Calculated properties

Compound & Symmetry & Case & Theory & Remark & Result \\
\hline
polar Pca2₁ phase of HfO2 with 6.25 cat.% Al and compensating vacancies on 1.56% of O sites & - & biaxially strained (-3%) (001) film, single Hf30Al2O63 SQS, coherent polarization reversal through the tetragonal structure & DFT-PBEsol & not checked against measurements & barrier height for polarization switching 80.6 meV per formula unit; energy difference between the reversed and initial states at fixed dopant positions 37.9 meV per formula unit; spontaneous polarization Ps (half the switched charge along c) 55.2 μC/cm2 \\
beta-Ga2O3 & C2/m & Y on Ga's site, octahedral Ga site, neutral, averaged over directions & PBEsol (partly with r2SCAN force constants) + T-matrix and Boltzmann transport & the same calculation in r2SCAN missed its lab check & concentration of defects at which the phonon thermal conductivity at 300 K falls by 10% 4e+19 cm^-3; concentration of defects at which the phonon thermal conductivity at 300 K falls by 50% 9.1e+20 cm^-3 \\
β-Si3N4(0001) terminated with 6.0 NH2 and 6.0 NH per nm², at an adsorbed HCl coverage of 1.3 per nm² & - & periodic surface cell, 1.50 nm² in area & r2SCAN+rVV10 & - & ΔV_vac relative to the unmodified surface, referenced to the bulk-like potential in the slab interior 1.72 eV \\
a-SiO2 with 4.1 F/nm² & - & reaction F* + HfCl4 → Cl* + HfFCl3, supercell area 1.45 nm², p_gas = 10 Pa & transition-state theory on optB88-vdW//r2SCAN+rVV10 & r2SCAN+rVV10 missed its lab check on sticking probabilities; an unconfirmed saddle; one patch of a glass that a learned potential made; the slab has a lower form; with estimated vibrations & common logarithm of the net per-site reaction rate in s⁻¹ at 150 °C, competition from other reactions ignored -4.7; common logarithm of the net per-site reaction rate in s⁻¹ at 250 °C, competition from other reactions ignored -3.9; common logarithm of the net per-site reaction rate in s⁻¹ at 350 °C, competition from other reactions ignored -3.3; common logarithm of the net per-site reaction rate in s⁻¹ at 450 °C, competition from other reactions ignored -2.8 \\